bare Mo(110), reaction MoOF4 → MoOF3* + F* at a full inhibitor layer of bis(dimethylamino)dimethylsilane (bound by SiMe2(NMe2)2 → SiC6H17N2* + ½ H2; 2.0 per nm²), 1.54 nm² cell
functional: r²SCAN+rVV10
remark: the inhibitors move aside, over an unknown barrier
shorter forming-or-breaking Mo-F distance at the TS: 2.08 angstrom
reacting Mo-F distance at the transition state (longer of two): 2.61 angstrom
reacting Mo···Mo separation at the saddle point: 2.80 angstrom